DFT results

Q: What does r²SCAN ΔSCF on HSE06 geometries give for a Si atom (bonded to 2 O at 1.67 Å, 1 B at 1.95 Å and 1 Si at 2.39 Å; bonded to the added B; 0.4 Å into the amorphous SiO2 from the interface) at a Si dangling bond (backed by three Si, a centre of the Pb family) with B in place of the Si (charge -1; spin moment 1 μB; 1.1 Å into the Si from the interface) in a stack of SiO2 on (001) silicon (model 3) (remark: atoms' shifts narrowly missed their lab check; one small model of the interface; the mean of any spin-split line; the frozen core made Si's shifts 12% too large in test molecules; includes this model's interface dipole)?
A: The Si 2p binding energy minus its mean over interior atoms of the silicon without the defect is 1.08 eV.